Simulation summary

According to r2SCAN meta-GGA, an O atom (bonded to 2 Ga and 2 Zn; 4.00 Å from the defect) at an O vacancy holding one H (charge -1; as H on metal; the missing O was bonded to 2 In, 1 Ga and 1 Zn; nearest metals Zn at 1.6 Å, Ga at 2.2 Å, In at 2.4 Å, Ga at 3.1 Å and In at 3.3 Å) in amorphous form of InGaZnO4 (remark: such values missed their lab check; a learned potential made the glass; metals trap two of the electrons, and in HSE06 such forms are almost never as stable as charge +1) has a nuclear quadrupole coupling constant C_Q of ¹⁷O of -1.76 MHz and a η (EFG) of 0.43.